{"compound": "monoclinic Ba2CuAsO", "space_group": "P2_1/m", "method": "r2SCAN+rVV10", "electron effective mass along the b axis [mₑ]": 0.35, "effective mass of electrons at an angle of 2° to [101] [mₑ]": 0.72, "effective mass of electrons at an angle of 12° to [10−1] [mₑ]": 1.7}
{"compound": "orthorhombic CaRu2PN", "space_group": "Cmcm", "method": "r2SCAN meta-GGA", "Re εr at 633 nm wavelength": 2.4, "ε2 at 633 nm": 22}
{"compound": "tetragonal cesium scandium selenide (CsScSe4)", "space_group": "P4/nbm", "method": "r2SCAN+rVV10", "shortest Se–Se bond length [Å]": 2.40, "closest Sc–Se contact distance [Å]": 2.85, "closest Cs–Se contact distance [Å]": 3.65}
{"compound": "orthorhombic intermetallic Ca2Rh2ZnAl", "space_group": "Ibam", "method": "r2SCAN meta-GGA", "unscreened free-electron (Drude) plasma energy [eV]": 4.43, "lowest principal unscreened plasma frequency [eV]": 2.94, "energy of the lowest plasmon mode [eV]": 11.46, "localised surface plasmon Q factor (−ε1/ε2) for 633 nm light": 0.48, "fraction of incident sunlight absorbed by an opaque specimen [%]": 35, "daylight transmission at 10 nm thickness [%]": 32}